Task: estimate the r²SCAN result for ScNbNi2Sn2 (R3m).
Answer: mean atomic volume 18.2 Å³/atom

Task: estimate the r²SCAN result for LiSr3BiO6 (C2/c).
Answer: mh* along [101] 1.9 mₑ, hole effective mass along [010] 2.6 mₑ and hole effective mass along a direction 18° from [101̄] 5.6 mₑ

Task: estimate the r2SCAN+rVV10 result for NaAgRe₂O₈ (C2/m).
Answer: electron effective mass mn* (density of states) 6.0 mₑ, CB effective density of states at 300 K 3.7e+20 cm⁻³, splitting between the lowest and second-lowest conduction bands 0.24 eV, effective hole mass 5.4 mₑ, density of states effective mass of holes 7.9 mₑ and effective DOS Nv (T = 300 K) 5.5e+20 cm⁻³

Q: What does r²SCAN give for ScTi₂Co₂ (I4/mmm)?
A: The absolute value of eQV_zz/h at the titanium nucleus is 20.5 MHz, the max. NQR freq. (Ti) is 4.40 MHz, the zz component of the Co electric-field-gradient tensor in its principal axis system is -0.52 ×10²¹ V/m², the asymmetry parameter of the electric field gradient at Co is 0.00, the absolute value of eQV_zz/h at the cobalt nucleus is 5.26 MHz and the max. NQR freq. (Co) is 1.13 MHz.